Calculated properties

Task: estimate the r2SCAN+rVV10 result for the reaction SiH2(NEt2)2 → C8H21N2Si* + H* (by C-H scission; SiH2(NEt2)2 = bis(diethylamino)silane) at a full inhibitor layer of aniline (bound by aniline → C6H6N* + ½ H2; 5.4 per nm²), less one molecule per cell, on Cu(111) (clean surface) (slab cell with a surface area of 1.48 nm²).
Answer: Bader charge of the reacting Cu atom at the transition state 0.19 e, Bader charge of the reacting C atom at the transition state -0.18 e and Bader charge of the reacting H atom at the transition state -0.13 e